Crystal & System & Theory & Remark & C_Q(⁷¹Ga) [MHz] \\
\hline
InGaZnO4 (amorphous, low density, 5.24 g/cm³) & Ga atom (bonded to 4 O at 1.81 to 1.88 Å), quenched sample no. 8, free of defects & HSE06 on r2SCAN geometries & such values missed their lab check; a learned potential made the glass & 16.7 \\